| formula | symmetry | theory | remark | ΔH<sub>f</sub> [eV atom⁻¹] |
|---|---|---|---|---|
| Rb2 Sb2 Sn1 | Ibam | GGA-PBEsol | - | -0.34 |
| Ag2 Bi1 La1 O2 Se2 | P4mm | rVV10 | doubtful: it includes the strain energy of another functional's geometry | -1.39 |
| Y<sub>2</sub>CdS<sub>4</sub> thiospinel | - | r²SCAN | - | -1.97 |
| In3 La1 Mg4 | P4/mmm | optB86b-vdW | - | -0.24 |
| Co1 Cu1 Sb1 | F-43m | r²SCAN | - | 0.35 |
| Al2 O6 Pb1 Sr1 | R32 | SevenNet-l3i5 (machine-learned potential) | - | -2.28 |
| B4 Cr2 V1 | Immm | GGA-PBEsol | - | -0.67 |
| In7NP3As3 | R3m | r²SCAN | - | -0.24 |
| ordered Cd<sub>0.4</sub>Hg<sub>0.6</sub>S<sub>0.6</sub>Se<sub>0.4</sub> | Imm2 | GGA-PBEsol | - | -0.34 |
| Mg1 O6 Sc2 Zr1 | R3 | SCAN | - | -3.68 |
| Al1 Co4 Ti3 | P4/mmm | MACE-MPA-0 (machine-learned potential) | - | -0.50 |
| O8 Sb1 Si1 Sr1 V1 | P3 | HSE | doubtful: it includes the strain energy of another functional's geometry | -2.27 |
| Ca1 Sn1 Zn1 | P6<sub>3</sub>/mmc | SG4 | - | -0.51 |
| C2 Ti2 W1 | P4/mbm | PET-MAD-S 1.6 (machine-learned potential) | - | -0.47 |
| As1 Bi1 In2 | P-4m2 | SCAN+rVV10 | - | -0.13 |
| CdScRhPt | F-43m | PET-MAD-S 1.6 (machine-learned potential) | - | -0.83 |
| Cl4 Cu1 Li3 | R3m | PET-MAD-S 1.6+D3(BJ) (machine-learned potential) | - | -1.73 |
| Au3 Cu1 S2 | I4<sub>1</sub>/amd | GGA-PBEsol | - | -0.01 |
| Cu8 Ga1 | I4/mmm | SCAN+rVV10 | doubtful: it includes the strain energy of another functional's geometry | -0.05 |
| ordered Ti<sub>0.25</sub>Zr<sub>0.75</sub>Co | Pmmm | PET-OMat-S (machine-learned potential) | - | -0.31 |
| KCeRu2O6 | P4/mmm | GGA-PBEsol | - | -1.80 |
| ordered FeNi<sub>6</sub>Al<sub>0.5</sub>Ga<sub>0.5</sub> | I4/mmm | PET-OMat-S (machine-learned potential) | - | -0.22 |
| Nb1 Se2 | P6<sub>3</sub>/mmc | r2SCAN+D3(BJ) | - | -0.98 |
| SrCaPt6Ga4 | P6/mmm | r²SCAN | - | -0.95 |
| Sn2SeO5 | P-421c | SevenNet-0 (machine-learned potential) | - | -1.05 |
| ordered ScCu<sub>2</sub>Si<sub>0.5</sub>Ge<sub>0.5</sub>C | Amm2 | GGA-PBEsol | - | -0.10 |
| Cr1 Ir2 Sn1 | Fm-3m | GGA-PBEsol | - | 0.05 |
| Ag1 Cl6 Cs2 Sc1 | Fm-3m | HSE | - | -1.95 |
| Pt1 Se6 Ti1 Zr1 | Cm | r2SCAN+rVV10 | - | -1.07 |
| Lu2InGa2N5 | I4mm | PET-OMAD-S (machine-learned potential) | - | -0.65 |
| Mo1 Se4 Ta2 Te2 | P3m1 | OFR2 | doubtful: it includes the strain energy of another functional's geometry | -0.68 |
| K2CuAgHf2Se6 | Amm2 | SevenNet-0 (machine-learned potential) | - | -1.09 |